First-principles data

Compound  Symmetry  System  Method  Density of states within about 0.4 eV of the Fermi level [states/eV per atom]
ordered Sc₂CuGa₀.₅Al₀.₅  R3̄m  Si-for-Al substitution, 1 out of 4  r2SCAN+SOC  0.620
MgRuNiGa  F4̄3m  -  HSE06  0.299